Simulation summary

With r2SCAN, we obtain for BaAg₂SnO₄ (space group I222, no. 23) (remark: without LO-TO splitting) a highest-frequency Γ mode without LO–TO splitting of 610 cm⁻¹.

Calculations on rock-salt BeO with r2SCAN0 (remark: doubtful: it includes the strain energy of another functional's geometry) yield an energy difference ΔE with respect to the zincblende phase of 493.6 meV/atom.